Simulation summary

tetragonal Hf0.5Zr0.5O2 (P42/nmc), polar-phase (001) in-plane lattice, ε_∥ = -3%, this phase in its lowest-energy epitaxial orientation, single quasirandom Hf16Zr16O64 supercell by r²SCAN+rVV10 → effective coordination number of Hf 6.5, mean interatomic distance from Hf to its bonded neighbors 2.123 Å, effective coordination number of Zr 6.6, mean interatomic distance from Zr to its bonded neighbors 2.136 Å, effective coordination number of O 3.3, mean interatomic distance from O to its bonded neighbors 2.129 Å
monoclinic HfO2 (P21/c), lattice-matched to the polar phase's (011) plane under 0% biaxial strain, in its own preferred orientation by energy by r²SCAN+rVV10 → effective coordination number of Hf 6.3, mean interatomic distance from Hf to its bonded neighbors 2.134 Å, effective coordination number of O 3.2, mean interatomic distance from O to its bonded neighbors 2.137 Å
(110)-oriented TiO2/HfO2 superlattice in the rutile structure, alternating 2 and 1 cation layers, stress-free, space group P-1 by r²SCAN+rVV10 (remark: not checked against measurements; the rutile cell can't hold a distortion that may lower it) → effective coordination number of Hf 6, max. Hf displacement from ideal site 0.00 Å, max. O displacement from ideal site 0.10 Å
perovskite phase of CaHfO3, (001) epitaxial film at a biaxial misfit strain of -3%, P21/m phase by r²SCAN+rVV10 (remark: not checked against measurements) → effective coordination number of Hf 6, max. Hf displacement from ideal site 0.00 Å, max. O displacement from ideal site 0.68 Å
perovskite SrHfO3 with 1 Sc for Hf and 1 interstitial H in 8 formula units, lowest arrangement found, stress-free, space group P1 by r²SCAN+rVV10 (remark: not checked against measurements) → effective coordination number of Hf 6, max. Hf displacement from ideal site 0.11 Å, ⟨Sc–X⟩ bond length 2.087 Å, min. Sc bond length 1.995 Å, effective coordination number of Sc 5.8, max. Sc displacement from ideal site 0.16 Å
vacancy-compensated, anion-doped Pca2₁ HfO2 with N on 3.12% of anion sites and 1.56% of O sites empty, (111) epilayer, biaxial strain ε_∥ = 0%, cell contents Hf32O61N2 by r²SCAN+rVV10 → effective coordination number of Hf 6.7, mean interatomic distance from Hf to its bonded neighbors 2.132 Å, effective coordination number of O 3.4, mean interatomic distance from O to its bonded neighbors 2.131 Å, effective coordination number of N 3.8, mean interatomic distance from N to its bonded neighbors 2.120 Å
a (001) superlattice of anatase TiO2 and HfO2, 3 and 1 cation planes in turn, stress-free, space group C2 by r²SCAN+rVV10 (remark: not checked against measurements; its symmetry isn't settled) → effective coordination number of Hf 5.7, max. Hf displacement from ideal site 0.00 Å, max. O displacement from ideal site 0.17 Å
t-phase (P42/nmc) Hf0.5Zr0.5O2 with an uncompensated O-vacancy concentration of 3.12% of O sites, polar-phase (111) in-plane lattice, ε_∥ = 0%, this phase in its lowest-energy epitaxial orientation, single quasirandom Hf16Zr16O62 supercell by r²SCAN+rVV10 → effective coordination number of Hf 6.5, mean interatomic distance from Hf to its bonded neighbors 2.135 Å, effective coordination number of Zr 6.4, mean interatomic distance from Zr to its bonded neighbors 2.157 Å, effective coordination number of O 3.3, mean interatomic distance from O to its bonded neighbors 2.145 Å